DFT results

| Crystal | System | Theory | Remark | Result |
|---|---|---|---|---|
| InAs(110) (clean surface) | surface As atom (bonded to 3 In, and to Si of the adsorbate; 0.4 Å below the adsorbate-free surface's top heavy atom) beside the adsorbed product of the step SiH3(NiPr2) → SiH3* + NiPr2*, coverage 0.64 per nm² | PBEsol ΔSCF on r²SCAN+rVV10 geometries | its lab check passed, but had no case like this; the product may have lower forms | As 3d5/2 binding energy shift relative to the substrate peak 0.31 eV |
| clean Ge(100)-p(2×2) surface with asymmetric dimers | As atom (bonded to 3 H, and to Ge of the surface) of intact adsorbed AsH3, coverage 0.78 per nm² | HSE06 ΔSCF on r²SCAN+rVV10 geometries | not checked against measurements; at best metastable, as a reacted form is lower | As 3d5/2 binding energy shift relative to As bonded to 3 H in gas-phase AsH3 -0.67 eV |